Simulation summary

## MnIrCoNi5 (space group Pmmm)
PBEsol results
density: 11.15 g/cm³
mean distance to the closest neighbouring atom: 2.483 Å
unit-cell edge length a: 3.599 Å
length of lattice vector b: 4.981 Å
unit-cell edge length c: 4.982 Å
mean distance d$_{avg}$ of the 12 nearest atoms from the Ir site: 2.512 Å